Compound & Space group & Case & Functional & Remark & Result & measured \\
\hline
WO3 & Pmmn & Ta substituting for W, under -1% of biaxial strain in the (100) plane, 1 in 8 & r2SCAN & - & substitution energy -0.49 eV & - \\
Ge2ScSbTe5 & Cm & - & PBEsol & - & shortest distance between two atoms 2.729 Å & - \\
CsCl-type cobalt monoaluminide (110) surface & - & 12.0 Å thick film & revPBE & doubtful: it includes the strain energy of another functional's geometry & surface energy 1.97 J/m² & - \\
IrSbTe & Pca21 & (010) surface, 12.8 Å film & HSE06@PBE & - & ionization potential 5.32 eV & - \\
In2CO (11-20) surface & P3m1 & 3.7 Å thick film & SevenNet-l3i5 (machine-learned potential) & - & surface energy 0.81 J/m² & - \\
zinc-blende gallium bismide (110) surface & - & 13.4 Å thick film & PBEsol & - & work function 4.12 eV & - \\
ordered Ga0.6Al0.4P0.2As0.8 & Cm & - & PET-OMat-S (machine-learned potential) & - & energy of formation -0.41 eV per atom & - \\
ordered AlSe0.5S0.5 & P3m1 & 2D sheet, number of layers: 1 & LDA & - & cleavage energy 0.13 J/m² & - \\
RhAsI & P3m1 & 2D sheet, layer count 3 & LDA & - & density of states within about 0.2 eV of the Fermi level 0.559 states/eV per atom & - \\
GaAl6P5As2 & R3m & Si substituting for As (next to 4 Al), 1 in 6 & PBE & - & lattice constant a 3.929 Å; lattice constant c 67.89 Å; mean distance from the doped site to its 4 nearest neighbours 2.435 Å; change in volume per atom 0.049 % & - \\
TaWGe2Si2 & Amm2 & - & LDA & - & calculated band gap 0.00 eV & - \\
MoReS2Te2 & Imm2 & neutral Mo vacancy, 24-atom cell, from the pure elements & optB88-vdW & doubtful: it includes the strain energy of another functional's geometry & defect formation energy 2.45 eV & - \\
BiInAsSb & R3m & (11-20) surface, 6.2 Å film & PBEsol & - & work function 4.13 eV & - \\
ordered In0.25Ga0.25Al0.5N & Pm & Ge substituting for Ga, substitution level 1/4 & PBEsol & - & lattice constant a 5.273 Å; lattice constant b 3.220 Å; lattice constant c 5.633 Å; mean distance from the doped site to its 4 nearest neighbours 1.887 Å; change in volume per atom 0.725 % & - \\
4H-carborundum & - & neutral C-on-Si antisite defect (site 2 of 2), 32-atom supercell & PBE & - & calculated widest gap near the Fermi level 1.476 eV; calculated gap between filled and empty levels 1.476 eV & undoped SiC (4H, P63mc): band gap = 3.1 eV (298 K) \\
Ga13C2 (gallium carbide) & R-3m & - & PET-MAD-S 1.6 (machine-learned potential) & - & energy of formation 0.14 eV per atom & - \\
D011 nickel trialuminide (010) surface & - & 3.7 Å thick film & PBE & - & calculated band gap 0.00 eV & bulk NiAl3 (Pnma): band gap = 0 eV (metallic, no gap) \\
CuS & P42/mmc & Ag substituting for Cu, 1 in 16 & LDA & doubtful: it includes the strain energy of another functional's geometry & substitution energy 0.30 eV & - \\
TaWMoS6 & Cm & - & r²SCAN+rVV10 & - & energy of formation -1.11 eV per atom & - \\
CsCl-type AlIr & - & neutral Al vacancy, Al-rich limit, 32-atom supercell & PBEsol & - & defect formation energy 2.11 eV & - \\
MgCdZnO3 & P3m1 & Li substituting for Zn, 1 in 4 & PBE+U+D3(BJ) & - & calculated gap between filled and empty levels 0.000 eV & - \\
YB6 & Pm-3m & - & optB88-vdW & doubtful: it includes the strain energy of another functional's geometry & energy of formation -0.44 eV per atom & - \\
InAlO3 & R3c & Ge substituting for In, 1 in 8 & LDA & - & lattice constant a 5.091 Å; lattice constant c 13.20 Å; mean distance from the doped site to its 6 nearest neighbours 2.067 Å; change in volume per atom -0.276 % & - \\
Al3In & Pm-3m & - & PBEsol & - & energy of formation 0.13 eV per atom & - \\